First-principles data

crystal; symmetry; method; result; measured
tetratin triphosphide (Sn4P3); R-3m; r²SCAN; "mean αL (100 K) 14.4 ×10⁻⁶ K⁻¹; mean αL (200 K) 17.3 ×10⁻⁶ K⁻¹; mean αL (300 K) 18.0 ×10⁻⁶ K⁻¹; mean αL (400 K) 18.3 ×10⁻⁶ K⁻¹; mean αL (500 K) 18.4 ×10⁻⁶ K⁻¹; mean αL (700 K) 18.6 ×10⁻⁶ K⁻¹"; -
argutite (germanium dioxide); -; r²SCAN; "mean αL (1000 K) 7.7 ×10⁻⁶ K⁻¹; mean αL (1300 K) 7.9 ×10⁻⁶ K⁻¹"; -
B3 magnesium sulfide; -; r²SCAN; "mean αL (100 K) 0.2 ×10⁻⁶ K⁻¹; mean αL (200 K) 4.0 ×10⁻⁶ K⁻¹; mean αL (300 K) 5.5 ×10⁻⁶ K⁻¹; mean αL (400 K) 6.2 ×10⁻⁶ K⁻¹; mean αL (500 K) 6.6 ×10⁻⁶ K⁻¹; mean αL (700 K) 6.9 ×10⁻⁶ K⁻¹"; MgS (cubic, Fm-3m): linear thermal expansion coefficient 14.6 10⁻⁶/K
PtLaGe; I41md; r²SCAN; "mean αL (100 K) 7.6 ×10⁻⁶ K⁻¹; mean αL (200 K) 9.2 ×10⁻⁶ K⁻¹; mean αL (300 K) 9.6 ×10⁻⁶ K⁻¹; mean αL (400 K) 9.8 ×10⁻⁶ K⁻¹; mean αL (500 K) 9.9 ×10⁻⁶ K⁻¹; mean αL (700 K) 10.0 ×10⁻⁶ K⁻¹"; -
Heusler VCo2Si; -; r²SCAN; "mean αL (100 K) 3.8 ×10⁻⁶ K⁻¹; mean αL (200 K) 7.3 ×10⁻⁶ K⁻¹; mean αL (300 K) 8.4 ×10⁻⁶ K⁻¹; mean αL (400 K) 8.9 ×10⁻⁶ K⁻¹; mean αL (500 K) 9.2 ×10⁻⁶ K⁻¹; mean αL (700 K) 9.4 ×10⁻⁶ K⁻¹"; -
Zr5Ge3; P63/mcm; r²SCAN; "mean αL (100 K) 5.1 ×10⁻⁶ K⁻¹; mean αL (200 K) 7.2 ×10⁻⁶ K⁻¹; mean αL (300 K) 7.8 ×10⁻⁶ K⁻¹; mean αL (400 K) 8.0 ×10⁻⁶ K⁻¹; mean αL (500 K) 8.2 ×10⁻⁶ K⁻¹; mean αL (700 K) 8.3 ×10⁻⁶ K⁻¹"; -
vasilite (Pd16S7); -; r²SCAN; "mean αL (1000 K) 13.2 ×10⁻⁶ K⁻¹; mean αL (1300 K) 13.3 ×10⁻⁶ K⁻¹"; -
SrIr2P2; P3221; r²SCAN; "mean αL (100 K) 4.0 ×10⁻⁶ K⁻¹; mean αL (200 K) 6.1 ×10⁻⁶ K⁻¹; mean αL (300 K) 6.9 ×10⁻⁶ K⁻¹; mean αL (400 K) 7.3 ×10⁻⁶ K⁻¹; mean αL (500 K) 7.5 ×10⁻⁶ K⁻¹; mean αL (700 K) 7.6 ×10⁻⁶ K⁻¹"; -
Mg2MnP2O8; P21/c; r2SCAN+U; "mean αL (200 K) 5.3 ×10⁻⁶ K⁻¹; mean αL (300 K) 6.9 ×10⁻⁶ K⁻¹; mean αL (400 K) 7.7 ×10⁻⁶ K⁻¹; mean αL (500 K) 8.2 ×10⁻⁶ K⁻¹; mean αL (700 K) 8.8 ×10⁻⁶ K⁻¹; mean αL (1000 K) 9.1 ×10⁻⁶ K⁻¹"; -
ScGaO3; C2/c; r²SCAN; mean αL (1300 K) 6.4 ×10⁻⁶ K⁻¹; -
aluminum arsenide (AlAs); -; r²SCAN; "mean αL (100 K) 0.8 ×10⁻⁶ K⁻¹; mean αL (200 K) 3.4 ×10⁻⁶ K⁻¹; mean αL (300 K) 4.5 ×10⁻⁶ K⁻¹; mean αL (400 K) 5.0 ×10⁻⁶ K⁻¹; mean αL (500 K) 5.2 ×10⁻⁶ K⁻¹; mean αL (700 K) 5.4 ×10⁻⁶ K⁻¹"; linear thermal expansion coefficient 5.2 10⁻⁶/K (300 K)
W5Si3; I4/mcm; r²SCAN; "mean αL (1000 K) 7.5 ×10⁻⁶ K⁻¹; mean αL (1300 K) 7.6 ×10⁻⁶ K⁻¹"; -